formula & system & functional & remark & result \\
\hline
ferroelectric orthorhombic (Pca2_1) Hf0.5Zr0.5O2(001) sandwiched between short-circuited Si-terminated WSi2(001) electrodes & 8 cation planes thick, ordered alloy, tetragonal WSi2 strained to fit the film, abrupt single-domain model, polarization counted from cubic fluorite, polarized from bottom to top, with one O moved from the film's outermost layer into the electrode at the top interface, one per 53 Å², neutral cell, planes counted from the interface that the polarization points away from & r2SCAN+rVV10 & not checked against measurements & out-of-plane polar cation-anion offset in cation plane 2 0.30 Å; out-of-plane polar cation-anion offset in cation plane 3 0.31 Å; out-of-plane polar cation-anion offset in cation plane 4 0.31 Å; out-of-plane polar cation-anion offset in cation plane 5 0.31 Å; out-of-plane polar cation-anion offset in cation plane 6 0.32 Å; out-of-plane polar cation-anion offset in cation plane 7 0.33 Å \\
a shorted capacitor of polar (Pca21) Hf0.5Zr0.5O2 (111) between Ru(0001) electrodes & 6 cation planes thick, ordered alloy, hcp Ru strained to fit the film, abrupt single-domain model, polarization counted from cubic fluorite, with 1/2 O removed and 1/2 F added for each outermost cation at its top interface, polarized away from the top interface, planes counted from the interface that the polarization points away from & r2SCAN+rVV10 & not checked against measurements & out-of-plane polar cation-anion offset in cation plane 2 0.19 Å; out-of-plane polar cation-anion offset in cation plane 3 0.19 Å; out-of-plane polar cation-anion offset in cation plane 4 0.19 Å; out-of-plane polar cation-anion offset in cation plane 5 0.19 Å; out-of-plane polar cation-anion offset in cation plane 6 0.24 Å \\
a shorted capacitor of polar (Pca21) Hf0.5Zr0.5O2 (001) between Ti-ended TiN(111) electrodes & 8 cation planes thick, ordered alloy, rock-salt TiN strained to fit the film, abrupt single-domain model, polarization counted from cubic fluorite, with 1/6 O removed for each outermost cation at its top interface, polarized away from the top interface, planes counted from the interface that the polarization points away from & r2SCAN+rVV10 & not checked against measurements; the film became distorted at an interface & out-of-plane polar cation-anion offset in cation plane 2 0.26 Å; out-of-plane polar cation-anion offset in cation plane 3 0.27 Å; out-of-plane polar cation-anion offset in cation plane 4 0.27 Å; out-of-plane polar cation-anion offset in cation plane 5 0.26 Å; out-of-plane polar cation-anion offset in cation plane 6 0.26 Å; out-of-plane polar cation-anion offset in cation plane 7 0.18 Å \\
a shorted capacitor of polar (Pca21) HfO2 (001) between N-ended TaN(111) electrodes & 8 cation planes thick, rock-salt TaN strained to fit the film, abrupt single-domain model, polarization counted from cubic fluorite, planes counted from the interface that the polarization points away from & r2SCAN+rVV10 & not checked against measurements; an electrode reconstructed & out-of-plane polar cation-anion offset in cation plane 2 0.38 Å; out-of-plane polar cation-anion offset in cation plane 3 0.38 Å; out-of-plane polar cation-anion offset in cation plane 4 0.38 Å; out-of-plane polar cation-anion offset in cation plane 5 0.38 Å; out-of-plane polar cation-anion offset in cation plane 6 0.40 Å; out-of-plane polar cation-anion offset in cation plane 7 0.40 Å \\
short-circuited W(110)/Pca2_1-HfO2(001)/W(110) heterostructure & 4 cation planes thick, bcc W strained to fit the film, abrupt single-domain model, polarization counted from cubic fluorite, planes counted from the interface that the polarization points away from & r2SCAN+rVV10 & not checked against measurements & out-of-plane polar cation-anion offset in cation plane 2 0.31 Å; out-of-plane polar cation-anion offset in cation plane 3 0.32 Å \\
a shorted capacitor of polar (Pca21) Hf0.5Zr0.5O2 (001) between Mo(110) electrodes & 8 cation planes thick, ordered alloy, bcc Mo strained to fit the film, abrupt single-domain model, polarization counted from cubic fluorite, with Ti in place of all the outermost cations at its top interface, polarized toward the top interface, planes counted from the interface that the polarization points away from & r2SCAN+rVV10 & not checked against measurements & out-of-plane polar cation-anion offset in cation plane 2 0.29 Å; out-of-plane polar cation-anion offset in cation plane 3 0.31 Å; out-of-plane polar cation-anion offset in cation plane 4 0.31 Å; out-of-plane polar cation-anion offset in cation plane 5 0.32 Å; out-of-plane polar cation-anion offset in cation plane 6 0.32 Å; out-of-plane polar cation-anion offset in cation plane 7 0.33 Å \\
short-circuited W(110)/Pca2_1-Hf0.5Zr0.5O2(001)/W(110) heterostructure & 8 cation planes thick, ordered alloy, bcc W strained to fit the film, abrupt single-domain model, polarization counted from cubic fluorite, with Ti in place of all the outermost cations at its top interface, polarized away from the top interface, planes counted from the interface that the polarization points away from & r2SCAN+rVV10 & not checked against measurements & out-of-plane polar cation-anion offset in cation plane 2 0.28 Å; out-of-plane polar cation-anion offset in cation plane 3 0.29 Å; out-of-plane polar cation-anion offset in cation plane 4 0.30 Å; out-of-plane polar cation-anion offset in cation plane 5 0.30 Å; out-of-plane polar cation-anion offset in cation plane 6 0.31 Å; out-of-plane polar cation-anion offset in cation plane 7 0.31 Å \\
short-circuited Ti(0001)/Pca2_1-HfO2(001)/Ti(0001) heterostructure & 8 cation planes thick, hcp Ti strained to fit the film, abrupt single-domain model, polarization counted from cubic fluorite, planes counted from the interface that the polarization points away from & r2SCAN+rVV10 & not checked against measurements & out-of-plane polar cation-anion offset in cation plane 2 0.26 Å; out-of-plane polar cation-anion offset in cation plane 3 0.27 Å; out-of-plane polar cation-anion offset in cation plane 4 0.27 Å; out-of-plane polar cation-anion offset in cation plane 5 0.28 Å; out-of-plane polar cation-anion offset in cation plane 6 0.27 Å; out-of-plane polar cation-anion offset in cation plane 7 0.27 Å \\
a shorted capacitor of polar (Pca21) Hf0.5Zr0.5O2 (001) between Pt(110) electrodes & 8 cation planes thick, ordered alloy, fcc Pt strained to fit the film, abrupt single-domain model, polarization counted from cubic fluorite, planes counted from the interface that the polarization points away from & r2SCAN+rVV10 & not checked against measurements; the electrode is strained by up to 5.7%; an electrode reconstructed & out-of-plane polar cation-anion offset in cation plane 2 0.32 Å; out-of-plane polar cation-anion offset in cation plane 3 0.33 Å; out-of-plane polar cation-anion offset in cation plane 4 0.33 Å; out-of-plane polar cation-anion offset in cation plane 5 0.33 Å; out-of-plane polar cation-anion offset in cation plane 6 0.34 Å; out-of-plane polar cation-anion offset in cation plane 7 0.36 Å \\